First-principles data

Rb3Er2Cl9 (P-3m1) was studied in r2SCAN+rVV10 (remark: 4f moments left out), where its net magnetization equals 0.0 Bohr magnetons per atom.

Within r²SCAN, Lu2HgS4 (Fd-3m) is found to have a density ρ of 6.63 g/cm^3, an energy relative to competing phases of -5 meV/atom and a cohesive energy of 4.73 eV atom⁻¹.

Within Boltzmann equation in the hybrid HSE06, ZnAl4As4Se (R3m) (temperature: 300) is found to have an average lattice thermal conductivity at 300 K (HSE06) of 23.3 W m⁻¹ K⁻¹, a smallest principal value of the HSE06 BTE lattice thermal conductivity tensor at 300 K of 15.40 W m⁻¹ K⁻¹, a κ_L,max/κ_L,min at 300 K (HSE06, BTE) of 1.77, an average phonon linewidth as a percentage of frequency at 300 K from a BTE calculation at the HSE06 level of 0.50 % and a relative coherence contribution to the lattice thermal conductivity at 300 K (BTE, HSE06) of 0.44 %.

The (001) surface of Sr8Sb4SeS (I-4) was studied in r2SCAN+rVV10 (remark: may be polar), where its surface energy γ equals 0.7 J/m².

Within HSE, BeAsP (C2/c) is found to have a calculated energy gap of 1.2 eV.

TlLaSe2 (R-3m) was studied in r²SCAN, where its net magnetization equals 0.0 Bohr magnetons per atom.

Within r²SCAN, the (0001) surface of Ca3(PO4)2 (R-3m) is found to have a surface energy γ of 0.8 J/m².

Ti3Ir2ZnO (Fd-3m) (element: Zn) was studied in r2SCAN, harmonic, where its 1D u_rms(Zn) at 298 K (r2SCAN) equals 0.07 angstrom.

Tm15H4O15F11 (P3m1) was studied in r²SCAN, where its density ρ equals 9.00 g/cm^3 and its energy relative to competing phases equals 40 meV/atom.

Within r²SCAN, chromium monotelluride (CrTe) (Fm-3m) is found to have a density ρ of 6.32 g/cm^3, an energy relative to competing phases of 44 meV/atom, a cohesive energy of 3.23 eV atom⁻¹ and a total density of states (TDOS) at E_F of 0.37 per eV per atom.

The (001) surface of MgZnSb4 (P21/c) was studied in r2SCAN+rVV10, where its surface energy γ equals 0.4 J/m².

Ti5Pt5AlGe2Si2(101) surface (I-4m2) was studied in r²SCAN, where its surface energy γ equals 2.0 J/m².

CuHgZnAlTe4 (I-4) was studied in HSE, where its calculated energy gap equals 1.5 eV.

La3Ti2Ge4N11 (P4bm) was studied in TASK, where its calculated min. direct gap minus E_g (TASK mGGA) equals 0.05 eV.

Be2Ga2O5(100) surface (Ima2) was studied in GGA-PBEsol, where its surface energy γ equals 1.1 J/m².

Within HSE, Mn3GeO8 (Pm) is found to have a calculated energy gap of 3.1 eV.

Within the bands' velocities (r2SCAN, with PBEsol's spin-orbit correction), Zr4Mo3Re3Tc2 (Amm2) is found to have a bare plasma frequency from the r2SCAN functional, after any correction for spin-orbit effects of 3.31 eV.

Cr3TcBe (R3m) was studied in r²SCAN, where its E_f equals 0.0 eV atom⁻¹.

Within r2SCANh, Ca4MgAl10C10 (C2/m) is found to have a net magnetization of 0.0 Bohr magnetons per atom.

K2PrSbS4(100) surface (P2/c) was studied in r2SCAN+rVV10 (remark: may be polar), where its surface energy γ equals 1.1 J/m².

The (20-3) surface of KCuO2 (C2/m) was studied in r2SCAN+U (remark: perhaps lowered by a distortion), where its surface energy γ equals 0.4 J/m².

TiPtSi (F-43m) (temperature: 100) was studied in Boltzmann equation in PET-MAD, on a structure that the potential relaxed and DFT didn't, where its off-diagonal fraction κ_OD/κ_L at 100 K (phonon Boltzmann transport, MLFF) equals 0.57 %, its fraction of the scattering of heat-carrying phonons arising from four-phonon (4ph) processes at 100 K in a Boltzmann transport calculation with a machine learning interatomic potential (MLIP) equals 1.1 %, its MFP below which phonons contribute 50% of κ_lat at 100 K (ML potential, BTE) equals 1432.7 nm, its lattice thermal conductivity κ_a at 100 K (Boltzmann transport, ML potential) equals 215.77 W m⁻¹ K⁻¹, its MLIP-BTE κ_l ∥ b at 100 K equals 215.77 W m⁻¹ K⁻¹ and its lattice thermal conductivity κ_L in the c direction at 100 K from the phonon BTE with a machine learning interatomic potential equals 215.77 W m⁻¹ K⁻¹.

Mo3AlC (Cmcm) was studied in r²SCAN, where its G-modulus equals 100 GPa and its elastic modulus (E) equals 261 GPa.

In2BiSe (I41/amd) was studied in r2SCAN+rVV10, where its density ρ equals 7.85 g/cm^3, its energy relative to competing phases equals 44 meV/atom, its cohesive energy equals 2.94 eV atom⁻¹ and its total density of states (TDOS) at E_F equals 0.28 per eV per atom.

Within r²SCAN, ordered Ba0.5Sr0.5Si2 (P-3m1) is found to have a density ρ of 3.81 g/cm^3, an energy relative to competing phases of 21 meV/atom, a cohesive energy of 4.17 eV atom⁻¹ and a total density of states (TDOS) at E_F of 0.21 per eV per atom.

Within Boltzmann equation in PET-MAD, on a structure that the potential relaxed and DFT didn't, CuPd3O4 (C2221) (temperature: 300) is found to have an average κ_L at 300 K (MLIP, BTE) of 31.98 W m⁻¹ K⁻¹, a largest eigenvalue of the κ_l tensor at 300 K (MLIP + BTE) of 35.37 W m⁻¹ K⁻¹, a MLIP-BTE phonon thermal conductivity at 300 K, minimised over all directions of 29.53 W m⁻¹ K⁻¹, a ratio of maximum to minimum directional lattice thermal conductivity at 300 K from the Boltzmann transport equation with a machine learning interatomic potential of 1.20, an average isotopically pure lattice thermal conductivity at 300 K (BTE, machine-learning potential) of 33.57 W m⁻¹ K⁻¹ and an average phonon linewidth as a percentage of frequency at 300 K from a BTE calculation with a machine learning potential (MLP) of 0.67 %.

ordered In0.25Al0.75P(210) surface (Pmn21) was studied in r²SCAN, where its surface energy γ equals 0.8 J/m².

TiTa4N6 (P6322) (gap: HSE06, wavelength: 248, period: 100, width: 30, height: 240) was studied in Meep, on r2SCAN, where its WGP transmittance at 248 nm equals 24 %.

CuPd4O5 (Ama2) was studied in r2SCAN+U, where its density ρ equals 7.78 g/cm^3.

Within Boltzmann equation in PET-MAD, on a structure that the potential relaxed and DFT didn't, La3AsO3 (C2/m) (temperature: 300) is found to have an average κ_L at 300 K (MLIP, BTE) of 3.90 W m⁻¹ K⁻¹, a largest eigenvalue of the κ_l tensor at 300 K (MLIP + BTE) of 6.13 W m⁻¹ K⁻¹, a MLIP-BTE phonon thermal conductivity at 300 K, minimised over all directions of 2.37 W m⁻¹ K⁻¹, a ratio of maximum to minimum directional lattice thermal conductivity at 300 K from the Boltzmann transport equation with a machine learning interatomic potential of 2.58, an average isotopically pure lattice thermal conductivity at 300 K (BTE, machine-learning potential) of 3.90 W m⁻¹ K⁻¹ and an average phonon linewidth as a percentage of frequency at 300 K from a BTE calculation with a machine learning potential (MLP) of 2.21 %.

Within r²SCAN, CoGaV3Se8 (R3m) is found to have a κ-weighted median phonon MFP (r2SCAN, BTE, 300 K) of 85.2 nm and a proportion of heat-carrying phonon scattering due to four-phonon interactions in an r2SCAN BTE calculation at 300 K of 3.0 %.

The (01-12) surface of molybdenum(III) oxide (Mo2O3) (R-3c) was studied in r2SCAN+U, where its surface energy γ equals 1.5 J/m².